Calculated properties

Compound  Symmetry  System  Method  Remark  Result
undercoordinated C atom with three Si neighbours near the interface of 4H-SiC/SiO2 on the polar faces of the 4H-SiC  -  0.8 Å into the 4H-SiC from interface 2, the C face, (000-1), of 4H-SiC against SiO2, total charge -1, reaction: C-H → bare C + H in a nearby bond  HISS  one path at one site in one model; the bonds that change differ from those named; the same calculation in HSE06 missed its lab check  energy of the initial state relative to the neutral passivated site alone and an electron at the conduction edge of 4H-SiC 0.08 eV; energy of the transition state relative to the neutral passivated site alone and an electron at the conduction edge of 4H-SiC 3.29 eV; energy of the final state relative to the neutral passivated site alone and an electron at the conduction edge of 4H-SiC 0.77 eV
amorphous indium-gallium oxide (1:2 In:Ga)  -  O atom (bonded to 1 In and 2 Ga; 2.34 Å from the defect) at an O vacancy holding one H (charge -1; as H on metal; the missing O was bonded to 2 In and 1 Ga; nearest metals In at 1.6 Å, Ga at 1.8 Å, In at 2.5 Å, Ga at 3.1 Å and Ga at 3.3 Å)  LAK on r2SCAN geometries  such values missed their lab check; a learned potential made the glass; metals trap two of the electrons, and in HSE06 such forms are almost never as stable as charge +1  C_Q (e²qQ/h) of ¹⁷O 5.64 MHz
monoclinic zirconium(IV) oxide  #14  substitutional Fe impurity at the Zr site, charge -2, spin 2, about C1 symmetry, nucleus: Zr with 7 O at 1.96 to 2.34 Å, 3.87 Å from the atom with the most spin  DD-PBE0 on HSE06 geometries  hardly checked against measurements for such a metal; the isotropic part is numerically unsure by about 3 MHz; the isotropic part lacks core polarization  a_iso(⁹¹Zr) -1.73 MHz
amorphous gallium-zinc oxide (1:1 Ga:Zn)  -  Ga atom (with a share of the trapped electrons; neighbours O at 1.87, 1.89 and 2.10 Å; nearest metal Ga at 2.55 Å; 1.47 Å from the defect) at an O vacancy (charge 0; the missing O was bonded to 2 Ga and 1 Zn; nearest metals Ga at 1.5 Å, Ga at 1.7 Å, Ga at 3.5 Å, Ga at 3.6 Å and Zn at 3.6 Å)  LAK ΔSCF on r2SCAN geometries  not checked against measurements; a learned potential made the glass; includes a lasting rearrangement of the glass  XPS chemical shift ΔE_b of the Ga 2p level relative to its mean in the defect-free film 0.17 eV
amorphous InGaZnO4 with a low mass density of 4.75 g cm⁻³  -  metal atom (of those within 4 Å) whose 1s level changes most at an O vacancy (charge +2)  LAK on r2SCAN geometries  such values missed their lab check, which had only other elements; a learned potential made the glass; some sites aren't minima in HSE06; some sites include a lasting rearrangement of the glass  average absolute ¹¹⁵In quadrupole coupling constant C_Q over 14 sites occupied by In 326 MHz; lowest absolute value of C_Q(¹¹⁵In) across 14 sites occupied by indium 171 MHz; unsigned quadrupolar coupling C_Q of the ¹¹⁵In nucleus, greatest value among 14 sites where the species is In 594 MHz; standard deviation (1σ) of the magnitude of the ¹¹⁵In quadrupolar coupling constant C_Q over 14 In sites 114 MHz; ¹¹⁵In NMR quadrupolar coupling magnitude abs(C_Q), averaged over the 4 sites with 5 In–O bonds each 217 MHz
non-crystalline In–Ga–Zn oxide with [In]:[Ga]:[Zn] = 2:1:3  -  O atom (bonded to 2 In and 1 Ga; 3.77 Å from the defect) at interstitial H (charge -1; as H on metal; nearest metals Zn at 1.7 Å, Ga at 1.8 Å, In at 2.6 Å, Ga at 3.0 Å and Zn at 3.0 Å)  DFT-r2SCAN  such values missed their lab check; a learned potential made the glass; usually not the lowest form at this charge  C_Q (e²qQ/h) of ¹⁷O 4.96 MHz; electric field gradient asymmetry parameter 0.05
titanium disilicide  #63  Be_i diffusion, axes a < c < b  DFT-r2SCAN  -  QTAIM charge of Be in the ground-state configuration 1.47 e; local magnetic moment on Be in the most stable configuration 0 μB; relaxation volume in the lowest-energy state 9.8 Å3; closest Be-Si contact in the lowest-energy structure 2.08 angstrom; closest Be-Ti contact in the lowest-energy structure 2.70 angstrom
titanium monosilicide  #62  Cu in an interstitial position  DFT-r2SCAN  -  Bader charge on Cu -0.87 e; magnetic moment on the Cu atom 0 μB; relaxation volume ΔV_rel 14.8 Å3; minimum Cu-Ti distance 2.30 angstrom; minimum Cu-Si distance 2.32 angstrom
an extra Mo atom in amorphous SiOₓ with x = 1.75  -  mean over cells' lowest sites  r2SCAN+rVV10 on r2SCAN geometries  not checked against measurements; the glass is a bond-switching model  trap level E_t − E_v (2+/+) 0.69 eV; trap level E_t − E_v (+/0) 2.14 eV
[V(NH3)(H2O)5]3+ = [V(NH3)(OH)(H2O)4]2+ + H+ (aqueous)  -  -  r2SCAN-D4/SMD//B3LYP-D4 with no outer waters and a literature proton hydration energy  the same calculation in ωB97M-V/SMD missed its lab check; the method's mean absolute error on like measurements is 4.0 log units  acid dissociation constant (pKa) at 25 °C -7.4
third transition state in the aqueous cleavage of the Hf-O bond of Hf(OH)3-OAl(OH)2(H2O) (a cluster model of doped or mixed HfO2) by H2O2 (keeping its O-O bond)  -  3 further explicit waters, etchant at 1 mol/L, a path on which the metal first binds the new group; at this point: 3 H transfers  B3LYP-D4/C-PCM  -  Hf–O distance to the leaving group 2.227 angstrom; magnitude of the imaginary vibrational frequency 763 cm^-1
ScAl  #221  argon trapped by the aluminum vacancy, Ar next to 8 Sc and 1 Al  DFT-r2SCAN  not checked against measurements  E_b of interstitial Ar to the vacancy (no ZPE, E_b > 0 for attraction) 3.33 eV; ZPE-corrected binding energy of interstitial argon to the vacancy (positive for attraction) 3.35 eV
AlSb  F-43m  interstitial Mg, charge +2, no free-carrier scattering, 1e20 defects/cm³  PBEsol (partly with r2SCAN force constants) + T-matrix and Boltzmann transport  the same calculation in r2SCAN missed its lab check on dopants that give free carriers; the defect's scattering is probably a little low  300 K lattice thermal conductivity with phonon MFPs boundary-limited to 20 nm 3.78 W/(m K); 300 K lattice thermal conductivity with phonon MFPs boundary-limited to 100 nm 8.13 W/(m K); 300 K lattice thermal conductivity with phonon MFPs boundary-limited to 1000 nm 17.0 W/(m K)
hexagonal lanthanum sesquioxide  #164  La vacancy next to a substitutional Hf impurity at the La site, charge -3, spin 1/2, about C1 symmetry, nucleus: La with 7 O at 2.38 to 2.82 Å, with the most spin  DFT-HSE06  not fully relaxed; probably depends on the cell's size  Voronoi spin population of the atom 0.104 electrons; s-orbital spin population in the atom's PAW sphere 0.001 electrons; p-projected spin magnetization within the atom's PAW sphere 0.004 electrons; d-orbital spin population in the atom's PAW sphere 0.041 electrons; atomic f spin population ρ_f (PAW sphere) 0.010 electrons
clean Ir(111)  -  band of the antisymmetric Mo-O stretch of O bonded to Ir and Mo (one mode per cell) at the reacting site after the step MoO2Cl2 → MoO2Cl* + Cl*, 1.0 nm² cell  DFT-PBEsol  not checked against measurements; the product may have lower forms  per-cell infrared absorption intensity for light polarized normal to the surface 0.0 km/mol
RhAl  Pm-3m  K migration by the vacancy mechanism, on Al's site, paired with a vacancy of Al  DFT-r2SCAN  this method missed its lab check; an upper bound  activation energy of diffusion at a fixed vacancy concentration 2.03 eV
GaF3(01-12), fivefold site  -  reaction Ga(dmae)* + 2 F* → Ga vacancy + GaF2(dmae)(g) (dmae = 2-dimethylaminoethoxide) at a top Ga atom (originally bonded to 5 F), 2.01 nm² cell  RPBE//r2SCAN+rVV10  not checked against measurements  energy to desorb the etch product 1.60 eV
dissociative ionization of gaseous BCl2(NC4H8) to BCl2⁺ + NC4H8 + 2e⁻ by electron impact  -  ligand: pyrrolidino  B2GP-PLYP-D3(BJ)//ωB97X-D3(BJ)  not checked against measurements  thermochemical reaction threshold ΔE(0 K) 12.70 eV
clean Ta(110)  -  ordered monolayer of the phosphonic acid C11H23O3P (R-PO(OH)2 → RPO3H* + ½ H2, R = undec-10-enyl), 5.21 molecules per nm², 2 per cell  r2SCAN+rVV10 on rev-vdW-DF2 geometries  this kind of calculation missed its lab check; such changes were mostly too negative  work function change upon coating -2.54 eV
aluminium  #225  Ti_Al + N_i defect complex, 108-site supercell, 4.34 Å apart, sharing 1 host neighbour, N beside 4 Al  RPBE on rescaled r2SCAN geometries  not checked against measurements; the interaction reaches far, so further shells and periodic images may matter  E_bind (> 0 attractive, < 0 repulsive) 0.120 eV
Ge_i in amorphous La2O3  -  charge +2, mean over cells' lowest sites  DFT-r2SCAN  this method missed its lab check; a learned potential made the glass  NN distance around Ge 1.86 angstrom
zinc-blende aluminium arsenide  #216  Mn in an interstitial position, in the growth that favours it most, with chemical potentials relative to the elements of -0.33 eV for Mn  r2SCAN with HSE06 band edges  a lower state may be missing; not checked against measurements  charge-state +2 formation energy (E_F at the VB maximum) -0.29 eV; charge-state +1 formation energy (E_F at the VB maximum) 1.04 eV; charge-state 0 formation energy (E_F at the VB maximum) 2.82 eV; formation energy with the Fermi level at midgap 1.79 eV
HfF4 (100)  -  reaction Hf(tfac)2* + F* + Htfac(g) → Hf(tfac)3* + HF(g) (tfac = trifluoroacetylacetonate) at a top Hf atom (originally bonded to 6 F), 1.52 nm² cell  r2SCAN+rVV10  not checked against measurements; a state may be metastable; crowded by its periodic images  reaction energy of the ligand's uptake -0.08 eV
amorphous Al2O3 on β-Ga2O3(-201)  -  O atom (bonded to 3 Al at 1.77 to 1.83 Å; 4.0 Å from the defect's centre; 3.0 Å into the amorphous Al2O3 from the interface) at an O vacancy (charge +2; 2.6 Å into the amorphous Al2O3 from the interface) in a stack  PBEsol ΔSCF on HSE06 geometries  atoms' shifts narrowly missed their lab check; one small model of the interface; the glass has partly ordered; includes a wider rearrangement of the stack; includes this model's interface dipole  shift in O 1s binding energy relative to the average O 1s line in pristine β-Ga2O3 1.44 eV; initial-state part of the O 1s shift (relative to the mean line inside the β-Ga2O3 without the defect) 0.48 eV; final-state (screening) part of the O 1s shift (relative to the mean line inside the β-Ga2O3 without the defect) 0.96 eV
MgZnO2  #26  substitutional P impurity at the O site, an ordered alloy, on the 2a site with 2 Mg + 2 Zn neighbours at a mean 1.98 Å  DD-RSH-CAM  the host's gap may be too wide; this method missed its lab check  trap level E_t − E_v (5+/3+) 3.24 eV; trap depth E_c − E_t (5+/3+) 2.49 eV; trap level E_t − E_v (3+/+) 3.24 eV; trap depth E_c − E_t (3+/+) 2.49 eV; trap level E_t − E_v (+/0) 3.40 eV; trap depth E_c − E_t (+/0) 2.34 eV
cubic SrTiO3  Pm-3m  Cd on Sr's site  DD-RSH-CAM  the carriers may be the host's own; a charge may not be stable  trap level E_t − E_v (2+/0) 1.31 eV; trap depth E_c − E_t (2+/0) 2.96 eV
hydroxylated monoclinic HfO2 (001) facet with 7.6 μ-OH groups per nm²  -  surface O atom (bonded to 2 Hf; accepting an H bond from N; 0.1 Å below the adsorbate-free surface's top heavy atom) beside reacted Zr(NMe2)4 (turned into C8H26N4Zr (with H2 from the slab, on O)), coverage 0.95 per nm²  HSE06 ΔSCF on r2SCAN+rVV10 geometries  its lab check passed, but had no case like this; other products may be lower  O 1s core ionization energy (relative to the vacuum level of the surface with no adsorbate, calibrated using one experimental peak) 534.15 eV; ΔE_B(O 1s) relative to the substrate line -1.16 eV
bare wurtzite ZnO(10-10)  -  reaction NH3 → NH2* + H* (dissociative adsorption), 1.34 nm² cell  r2SCAN+rVV10  not checked against measurements  binding energy of the reactant to the surface (negative if bound) -1.48 eV; reaction energy ΔE (separated reactants → product) -0.65 eV; reaction energy from separated reactants to product at the most stable site found -1.28 eV
amorphous In-Ga oxide (In:Ga = 2:1)  -  O atom (neighbours Ga at 1.87 Å (which has 4 O), Ga at 1.88 Å (4 O), In at 2.15 Å (5 O); 1.97 Å from the defect) at an O vacancy (charge 0; the missing O was bonded to 3 In and 1 Ga; nearest metals In at 1.7 Å, In at 2.0 Å, Ga at 2.2 Å, In at 2.7 Å and Ga at 3.3 Å), 1 eV broadening, energy scale calibrated to ZnO's measured peak  LAK with a full core hole on r2SCAN geometries  such values missed their lab check; a learned potential made the glass; includes a lasting rearrangement of the glass  X-ray absorption onset E_onset at the O K edge (0.25 Mb criterion) 532.43 eV; centre of gravity of the oxygen K-edge X-ray absorption spectrum over 528–548 eV 538.76 eV; O K-edge XAS peak position (1st of 2 peaks) 534.5 eV; energy of the 2nd of 2 peaks in the O K-edge XANES 540.5 eV
clean Cu(111)  -  surface Cu atom (bonded to 9 Cu, and to O of the adsorbate; 0.1 Å above the adsorbate-free surface's top heavy atom; one of 3 alike) beside the adsorbed product of the step MoO2Cl2 → MoOCl2* + O*, coverage 1.14 per nm²  r2SCAN ΔSCF on r2SCAN+rVV10 geometries  its lab check passed, but had no case like this; not fully relaxed in its magnetic state; the product may have lower forms  Cu 2p3/2 BE (vs. E_F, one-point calibration to experiment) 932.38 eV; ΔE_B(Cu 2p3/2) relative to the substrate line -0.42 eV; initial-state component of the Cu 2p3/2 binding energy shift with respect to the substrate line -0.19 eV; screening component of the substrate-referenced copper 2p3/2 binding-energy shift -0.23 eV
a bilayer of WSSe (S-W-Se from the bottom) on WSSe (Se-W-S from the bottom) in AbA BcB stacking  -  under a vertical pressure of 4 GPa, sites lettered from the bottom, anions in capitals  optB86b-vdW  not checked against measurements  absolute VBM position (referenced to the vacuum above) -4.497 eV; E_C − E_vac,top -3.650 eV
gaseous Fe(CO)3(PF3)  -  name: tricarbonyl(trifluorophosphine)iron  B2GP-PLYP-D3(BJ)//ωB97X-D3(BJ)  the singlet is spin-contaminated, so the true gap is probably about twice this; a ground state's spin is unsure; spin-contaminated  singlet energy relative to the triplet (without ZPE) -0.17 eV